compound, symmetry, system, theory, result
La2Ag2O5 (lanthanum silver oxide), C2/m, -, DFT-PBEsol, electronic density of states near the Fermi level (within about 0.4 eV) 0.223 states/eV per atom
Ca1 P1 S3, P21/c, "carbon atom occupying a phosphorus lattice site (C_P), 1-in-8 replacement", hybrid DFT (HSE06), lattice constant a 6.588 Å; unit cell dimension b 7.275 Å; c lattice constant 11.23 Å; average distance from the dopant site to its 4 nearest neighbors 1.815 Å; relative change in volume per atom -1.032 %
MgZn3W4O16, C2, -, DFT-PBEsol, theoretical VBM–CBM gap 2.95 eV
Cs2Tl3Cl5 (cesium thallium chloride), C2/m, "(010)-oriented surface, film 9.1 angstroms in thickness", SG4, electron affinity 1.26 eV